Computed values

Within MS2, trigonal Se (P3₁21, #152) is found to have a bulk modulus K of 11 GPa. Experiment gives it a bulk modulus of 8.3 GPa (298 K).
Within SevenNet-0 (machine-learned potential), YAgOS (I4̄m2, #119) (remark: without LO-TO splitting) is found to have a maximum zone-center phonon frequency (no LO-TO splitting) of 386 1/cm.
Within PET-OMat-S (machine-learned potential), CaTlGaN₂ (Cm, #8) is found to have a V/N of 15.6 Å^3/atom.
ZnCdTe₂ (P3m1, #156) was studied in GGA-PBE, where its directionally averaged hole effective mass (harmonic mean) equals 0.216 mₑ.